Ru(dmbd)(CO)3* → Ru(CH3C(CH)C(CH2)CH3)(CO)3* + H* on Ru(10-15) + 5.9 CO/nm² (1.69 nm² cell, dmbd: 2,3-dimethylbutadiene) was studied in harmonic transition-state theory on rev-vdW-DF2 (remark: this method missed its lab check on clean surfaces' barriers; any barrier to entering the layer is left out; may be too fast, as any rise to the separated fragments isn't counted), where its common logarithm of the reaction probability per surface collision from the gas phase at 300 °C, layer blocking not included equals 0.0.